Calculated properties

formula	symmetry	functional	result
PbTlNa2Cl6	R3	r2SCAN+rVV10	magnitude of the spin contribution to the thallium magnetic moment in the presence of SOC 0.26 μB
Al4BaO7	Pnma	r2SCAN shifted to the HSE06 gap	E_onset (direct absorption, α = 1/μm) 6.65 eV; calculated absorption onset relative to the band gap 1.11 eV; E_onset (direct absorption, α = 10/μm) 7.48 eV; direct contribution to the absorption coefficient at 589 nm 0.00 per μm; maximum theoretical PV efficiency for a 0.5-micrometer-thick absorber (direct absorption only) 0.0 %
RbEu4F10	I4/mmm	HSE06	calculated VBM–CBM gap 0.00 eV
Zr3Hf	P6_3/mmc	r2SCAN	calculated VBM–CBM gap 0.00 eV